DFT results

Compound; System; Method; Remark; Migration barrier in the easiest direction minus the bulk's, plus the segregation energy [eV]
diffusion of the Ir vacancy along the Σ5 (310)[001] symmetric tilt grain boundary in CsCl-type IrAl; -; RPBE; not checked against measurements; -1.11
diffusion of the pair of substitutional Sn and a vacancy on Si sites along the coincidence interface of tetragonal MoSi2(110) with Ti-terminated TiN(111); matched at 4:9 surface cells, rotated by 0.1°, TiN strained by 0.9% and 0.6%; PBEsol; "the same calculation in r2SCAN missed its lab check; an idealized interface; may be too low, as the bulk's cell is small"; 0.04